{"formula": "HfZrCr₄N₆ (hafnium zirconium chromium nitride)", "sg": "P3m1, no. 156", "xc": "PBE", "net moment [μB/atom]": 0.84}
{"formula": "CoSr₂O₂Br₂", "sg": "I4/mmm, no. 139", "xc": "LDA", "net moment [μB/atom]": 0.33}
{"formula": "Mn-Pd-Zn compound Mn₂PdZn", "sg": "P4/mmm, no. 123", "case": "biaxially strained by -1.2% in the (001) plane", "xc": "PBE", "remark": "not the ground state", "net moment [μB/atom]": 1.93}
{"formula": "Ni", "sg": "I4/mmm, no. 139", "xc": "PBE", "net moment [μB/atom]": 0.00, "measured": "Ni (Fm-3m): saturation moment per atom = 0.6 μB (bulk)"}